{"formula": "rutile tin dioxide", "sg": "P4₂/mnm, no. 136", "case": "indium atom occupying a tin lattice site next to an indium atom occupying a tin lattice site (In_Sn–In_Sn), +1 charge state, S = 3/2, symmetry close to C1", "xc": "DD-PBE0 on HSE06 geometries", "remark": "a lower, rearranged state exists; a state with opposed spins is lower; the ground state is unsure", "combined contribution of all indium atoms to the net spin magnetisation [electrons]": -0.02, "combined contribution of all oxygen atoms to the net spin magnetisation [electrons]": 3.06, "combined contribution of all tin atoms to the net spin magnetisation [electrons]": -0.04}